First-principles data

crystal  symmetry  case  method  remark  result
the gas-phase reaction cod → cyclo[CCH2CH2CHCHCH2CH2CH] + H  -  cod: 1,5-cyclooctadiene  ωB97M-V//PBE0-D3(BJ)  not checked against measurements  ΔH_298K of reaction 436.2 kJ/mol
bare W(110) slab  -  reaction Mo(C6H6)2 → C12H11Mo* + H* (by C-H scission), 1.13 nm² cell  optB88-vdW//r2SCAN+rVV10  not checked against measurements; a structure isn't fully relaxed  reaction energy with the products still adsorbed and the surface annealed, referenced to the separated reactants -3.90 eV
gas-phase negative ion formation via e⁻ + SiOCl2 → SiOCl + Cl⁻  -  -  ωB97M-V//ωB97X-D3(BJ)  not checked against measurements  0 K thermochemical limit for the reaction 0.76 eV
5-layer stack of MoS2 in AbA BcB AbA BaB CbC stacking  -  sites lettered from the bottom, anions in capitals  rev-vdW-DF2  not checked against measurements  in-plane lattice constant held at the single-layer value 3.163 Å; interlayer binding energy per unit area per interface 22.69 meV Å⁻²; out-of-plane potential difference (top minus bottom, in vacuum) 63.0 mV; out-of-plane 2D polarization (positive upward) 0.558 pC/m
*SiF(CH3)2 → *Si(CH3)2 + *F over Mo(110)  -  -  rev-vdW-DF2  not checked against measurements  reaction energy for separately adsorbed reactants and products 0.08 eV
Rh grown pseudomorphically on Pt(110)  -  -  r2SCAN+rVV10  -  misfit strain εm of the film, referenced to its own fcc (110) (tensile positive) 3.6 %
one Hf atom on free-standing graphene with a divacancy whose 4 rim atoms are replaced by N and O in turn  -  -  rev-vdW-DF2 on r2SCAN+rVV10 geometries  not checked against measurements; a trap on the path costs more to leave; leaving the opening costs more  Eb for penetration through the sheet, from the landing site 2.55 eV
tetragonal InMg  P4/mmm  r2SCAN structure  r2SCAN+SOC + Boltzmann transport with a constant mean free path  not checked against measurements  transverse orbital magnetoresistance Δρ/ρ at Bλ = 100 T nm (averaged over three axes) 0.94 %; transverse orbital magnetoresistance Δρ/ρ at Bλ = 1000 T nm (averaged over three axes) 24 %; longitudinal orbital magnetoresistance Δρ/ρ at Bℓ = 100 T nm, averaged over three axes 0.28 %; longitudinal orbital magnetoresistance Δρ/ρ at Bℓ = 1000 T nm, averaged over three axes 5.4 %
dissociative electron attachment to gas-phase MoH(CO)5 producing MoH(CO)4⁻ and CO  -  -  PBE0-D3(BJ)//ωB97X-D3(BJ)  not checked against measurements  0 K thermochemical limit for the reaction -1.40 eV
gaseous TiClBr3  -  name: tribromochlorotitanium  ωB97X-D3(BJ)  -  ZPVE 0.130 eV; harmonic wavenumber of the lowest-frequency vibration 78 cm^-1; highest harmonic frequency ω_max 507 cm^-1
amorphous InGaZnO4 of low density (4.75 g/cm³)  -  In atom (bonded to 5 O; 3.96 Å from the defect) at an O vacancy (charge 0; the missing O was bonded to 2 In and 1 Ga; nearest metals Ga at 1.6 Å, In at 1.8 Å, In at 2.4 Å, Ga at 3.4 Å and In at 3.6 Å)  LAK on r2SCAN geometries  such values missed their lab check, which had only other elements; a learned potential made the glass  ¹¹⁵In C_Q 227 MHz
cubic titanium(III) nitride (TiN)  Fm-3m  Pt replacing Ti  r2SCAN meta-GGA  -  net Bader charge of platinum 0.15 e; μ(Pt) 0.0 μB; defect relaxation volume 6.8 Å^3; d_min(Pt-N) 1.93 Å
splitting of chemisorbed AlH(CH3)F into adsorbed AlH(CH3) and a fluorine adatom on Al-terminated Al3Ta(110)  -  -  harmonic transition-state theory on optB88-vdW//rev-vdW-DF2  the same calculation in rev-vdW-DF2 missed its lab check on barriers  log10 k_fwd (s⁻¹) at 200 °C 6.6; log10 k_fwd (s⁻¹) at 300 °C 7.9; log10 k_fwd (s⁻¹) at 400 °C 8.8; lg(k_rev/s⁻¹) at 300 °C, site-normalised, unit coverages 13.1; base-10 logarithm of the reactive sticking coefficient at 300 °C 0.0
bare monoclinic HfO2(001)  -  ordered monolayer of the amine C6H7N (R-NH2 → RNH2*, R = phenyl)  BEEF-vdW on rev-vdW-DF2 geometries  not checked against measurements; a small difference, which magnifies errors; at one density or more, includes a rearrangement of the surface  differential reaction energy per molecule from 2.53 to 3.79 molecules/nm² (negative = favorable) -1.0 eV
c-boron nitride  -  P interstitial defect, charge +1  PBEsol (partly with r2SCAN force constants) + T-matrix  not checked against measurements; the defect's scattering is probably a little low; a weak resonance can come from the cell's size  resonance frequency for phonon scattering 5.4 THz
the aqueous conversion of [Mn(C2H2N3)(H2O)5]⁺ (octahedral, sextet, ligand bound by 1 ring N) to [Mn(C2H2N3)(H2O)4]⁺ (trigonal bipyramidal, sextet, ligand bound by 1 ring N)  -  balanced by liquid water; ligand, in any protonation state: 1,2,4-triazole  r2SCAN-D4/SMD//B3LYP-D4 with no outer waters  not checked against measurements  standard free energy change ΔG° at 25 °C 12.1 kJ/mol
rutile TiO2  -  (101) film clamped to the lattice of SnO2, space group Pc, the ideal rutile cell's axes, single domain at 0 K and fixed strain  DFT (PBEsol)  the same calculation in r2SCAN+rVV10 missed its lab check; the cell is polar, so this may be a frozen ferroelectric's response; r2SCAN+rVV10 missed a lab check of how strain shifts anatase's soft mode; undoped rutile TiO2 comes out much too soft  out-of-plane induced polarization at 1 MV/cm (softer sense) 20.46 μC cm⁻²; electrostatic energy density stored at 1 MV/cm in the dielectrically softer direction along the film normal 10.68 J/cm³
Σ9 (221)[1-10] symmetric tilt grain boundary in CsCl-type IrAl  -  -  r2SCAN meta-GGA  not checked against measurements  GB energy 1.527 J m-2; excess volume per area, ΔV/A 0.48 Å
dissociation of adsorbed SiHF3 into adsorbed SiF3 and H on the Si/Ti-terminated Ti5Si3(0001) surface  -  -  rev-vdW-DF2  not checked against measurements; the program warned about an electronic state  reaction energy for separately adsorbed reactants and products -1.03 eV
(110)-oriented germanium with hydrogen surface termination outside the reaction site  -  band of the twist of SiH2 bonded to Ge and Si (mixed with the rock of SiH3 bonded to Si; one mode per cell) at the reacting site after the step Si2H6(g) → Si2H5* + H* (at two bonded surface atoms (bare Ge and bare Ge)), 1.4 nm² cell  r2SCAN+rVV10  not checked against measurements; this method's intensities are noisy on Si and Ge, and weak ones by twofold or more; the product may have lower forms  out-of-plane IR intensity per cell 1.3 km/mol
gas-phase dissociative electron attachment e⁻ + ZrCl4(NHMe2) → ZrCl4⁻ + HNMe2  -  -  r2SCAN-D4//ωB97X-D3(BJ)  not checked against measurements  0 K thermochemical limit for the reaction -0.48 eV
orthorhombic hafnium monosilicide (HfSi)  Pnma  Cl substituting for Hf in an off-center position  DFT (PBEsol)  not checked against measurements  formation energy relative to the most stable Cl site in the extreme Hf-rich limit, where a native defect has zero formation energy 6.11 eV; formation energy relative to the most stable Cl site in the extreme Si-rich limit, where a native defect has zero formation energy 0.00 eV; formation energy above that of the most favorable Cl site, for chemical potentials at the middle of their allowed range 2.32 eV
rupture of the silicon–silicon bond in a Si(OH)3-SiH3 cluster representing silicon by HF together with H3O⁺ in aqueous medium  -  3 further explicit waters, etchant at 1 mol/L, its parts already together, associative path  PBE0-D3(BJ)/SMD//B3LYP-D4  this method missed its lab check  complexation free energy at 25 °C (reactant complex minus separated reactants) 20.6 kJ/mol; Gibbs energy of activation for TS1 measured from the separated reactants (Si-F formation and H transfer, 25 °C) 62.8 kJ/mol; free energy of the adduct intermediate relative to the isolated reactants at 25 °C 55.8 kJ/mol; Gibbs free energy change from the separate reactants to transition state 2 (Si–Si bond rupture with 2 H transfers) at 25 °C 100.4 kJ/mol; product-complex free energy at 25 °C, referenced to the free reactants -90.6 kJ/mol
amorphous In-Ga-Zn oxide (In:Ga:Zn = 2:2:1)  -  Ga atom (bonded to 4 O at 1.84 to 1.95 Å), defect-free, quenched sample 7  LAK on r2SCAN geometries  such values missed their lab check; a learned potential made the glass  gallium-71 quadrupolar coupling C_Q 18.1 MHz
beta-trisilicon tetranitride  -  Si–vacancy complex (Si_{N}–V_{N}), on the N site with 3 Si neighbours at a mean 1.73 Å and the N site with 3 Si neighbours at a mean 1.74 Å, net spin 0 μB at charge 0 and 1 μB at charge -1, in a metastable form at charge -1  HSE06 hybrid DFT  one charge is never the lowest (negative U); such energies were too low in their lab check  photon energy of vertical emission on electron capture at charge 0, if radiative 1.28 eV; Franck-Condon photoionization energy for electron release from charge -1 2.77 eV; vertical optical emission energy, defect to valence band, charge -1 before capture 3.00 eV; vertical valence-band-to-defect transition energy, initial charge 0 4.49 eV
bixbyite indium sesquioxide  -  Ge replacing In, charge +1, on the In site with 6 O at 2.18 Å  r2SCAN meta-GGA  such values missed their lab check  initial-state O 1s BE shift vs. the perfect crystal (avg. of 6 atoms, 2.0 Å from defect center) 0.58 eV; initial-state O 1s BE shift vs. the perfect crystal (avg. of 2 atoms, 4.1 Å from defect center) 0.44 eV
amorphous In-Ga-Zn oxide (In:Ga:Zn = 4:2:3)  -  O atom (bonded to 1 In, 1 Ga and 2 Zn at 1.90 to 2.27 Å), defect-free, quenched sample 3  r2SCAN with semicore states  such values missed their lab check; a learned potential made the glass  oxygen-17 quadrupolar coupling C_Q 1.75 MHz
H-Si(100) surface (2×1, 1 H on each dimer atom)  -  etch step (*Si)2(*SiH)SiBr + H2O(g) → (*Si)2SiBr(OH) + *SiH2 (H2O breaking the Si-Si dimer bond), 1.18 nm² cell  transition-state theory on HSE06-D3(BJ)//r2SCAN+rVV10  r2SCAN+rVV10 missed its lab check on barriers  log10 reaction rate (s⁻¹ per free site, from gas, 1 Torr, 25 °C) -18.1; log10 reaction rate (s⁻¹ per free site, from gas, 1 Torr, 250 °C) -9.4; log10 reaction rate (s⁻¹ per free site, from gas, 1 Torr, 600 °C) -4.6; log10 k (k in s⁻¹, reaction from the adsorbed state, 25 °C) -12.3; log10 k (k in s⁻¹, reaction from the adsorbed state, 250 °C) -2.2
reaction of the OH⁻ ion with Si(GeH3)3-H (a cluster model of SiGe) in water that breaks the Si-H bond  -  3 further explicit waters, etchant at 1 mol/L, associative path  ωB97M-V/C-PCM//B3LYP-D4  this method missed its lab check  Gibbs energy of activation at 25 °C taken as the largest increase from the reactants or any preceding minimum 74.6 kJ/mol; log10(k_Eyring/s⁻¹) per bond at 25 °C with 1 mol/L etchant -0.3
amorphous In-Ga-Zn oxide (In:Ga:Zn = 1:3:2)  -  O atom (bonded to 3 Ga; 3.34 Å from the defect) at an O vacancy (charge +2; the missing O was bonded to 1 In, 1 Ga and 1 Zn; nearest metals Zn at 2.4 Å, In at 2.9 Å, Ga at 3.2 Å, Ga at 3.3 Å and Ga at 3.4 Å)  HSE06 on r2SCAN geometries  such values missed their lab check; a learned potential made the glass  oxygen-17 quadrupolar coupling C_Q 5.81 MHz
amorphous Al2O3 surface with OH at an areal density of 7.2 nm⁻²  -  C atom (bonded to 3 H and C) of intact adsorbed BuOH, coverage 0.90 per nm²  r2SCAN ΔSCF on r2SCAN+rVV10 geometries  not checked against measurements; one small patch, and a learned potential made the glass; the surface is metastable, as it has a lower form  core-level C 1s binding-energy shift (relative to C bonded to 3 H and C in gaseous BuOH) -0.33 eV; initial-state part of the C 1s shift (relative to C bonded to 3 H and C in gaseous BuOH) 0.56 eV; final-state (screening) part of the C 1s shift (relative to C bonded to 3 H and C in gaseous BuOH) -0.89 eV
N-decorated O vacancy near the interface of amorphous Al2O3 on amorphous InGa3Zn2O8  -  5.2 Å into the amorphous Al2O3 from interface 1  HSE06 hybrid DFT  one site in one model  total spin magnetisation in charge state +1 0.00 μB; nearest-neighbor distance of the N atom, to O, charge state +1 1.56 Å; Q(N) from IAO analysis, charge state +1 -0.64 e